DFT results

compound & space group & case & theory & DOS at E$_F$ [states/(eV atom)] \\
\hline
MoSi2 & I4/mmm & free-standing 1.36 nm thick (110) film, 6 atomic layers & RPBE on rescaled r2SCAN geometries & 0.335 \\